| Crystal | Space group | Theory | Remark | Energy of mixing from Na2LiRhH6 and Ag2LiRhH6 in the P-3m1 structure [meV/atom] |
|---|---|---|---|---|
| NaAgLiRhH$_6$ | P3m1, no. 156 | HSE | doubtful: it includes the strain energy of another functional's geometry | 6.849 |